DFT results

H1 Mg1 N1 (space group Ama2) was studied in HSE (remark: doubtful: it includes the strain energy of another functional's geometry), where its enthalpy of formation equals -0.7 eV per atom.